First-principles data

When Si2H6 adsorbed on dimerized (100) face of Si0.5Ge0.5 (2×1 reconstruction, every dimer atom singly Cl-terminated) (in-plane cell area 1.22 nm²) is calculated with r²SCAN+rVV10 (remark: a lower, reacted state exists; one random arrangement of the alloy), the minimum interatomic distance between Si of the adsorbed molecule and Cl of the substrate surface is 3.65 Å.